According to r²SCAN, Ca₂InPt₄Sb₃ [No. 115] has a R(450 nm) of 34 %, a R(550 nm) of 50 %, a R(633 nm) of 54 % and a R(650 nm) of 56 %.

At the r²SCAN level, NbRh2 [Cmmm] shows an ε1 at 633 nm of 1.5 and an optical dielectric constant (imaginary part, 633 nm) of 43.

At the r²SCAN level, In₅Sb [No. 38] shows an E_form of 0.00 eV atom⁻¹.

According to r²SCAN, Fe₄GaSb₁₂ [No. 204] has a logarithmic derivative of the magnetic moment with respect to volume of 2.77 and a bulk modulus under hydrostatic loading of 73.8 GPa.

According to r2SCAN+rVV10, Cs2CuH3 [P63/mmc] has an energy above the convex hull of 59 meV atom⁻¹, an atomisation energy per atom of 2.30 eV atom⁻¹ and a D_calc of 3.89 g/cm3.

According to r²SCAN, La2Cu4Zn3In [P-4m2] has a minimum Cu–Zn interatomic distance of 2.42 angstrom, a minimum Cu–In interatomic distance of 2.60 angstrom and a minimum La–Cu interatomic distance of 3.19 angstrom.

According to r2SCAN+rVV10, AuBa₂P₂ [No. 12] has a Pugh's ductility index (B/G) of 1.82, a longitudinal sound velocity vL of 3.88 km s⁻¹, a shear wave velocity of 2.18 km s⁻¹, an average speed of sound of 2.43 km s⁻¹, a Debye temperature TD of 240 K and a theoretical minimum κL of 0.51 W/m·K.

At the r²SCAN level, In₃Sn [No. 71] shows a 5p orbital population per Sn atom (occupied states) of 2.3 and an occupied Sn 5p band center relative to the Fermi level of -3.06 eV.

At the r²SCAN level, AlB₆Nb₂ [No. 191] shows a calculated Eg of 0.00 eV.

According to HSE, As₂Ba₆NPt [No. 14] has a calculated Eg of 0.05 eV.

According to r²SCAN, Au₆MgZn₅ [No. 65] has an E_form of -0.29 eV atom⁻¹.

At the r2SCAN+U level, Br₆K₂LiNp [No. 14] shows a minimum Li–Br interatomic distance of 2.74 angstrom, a minimum Np–Br interatomic distance of 2.90 angstrom and a minimum K–Br interatomic distance of 3.30 angstrom.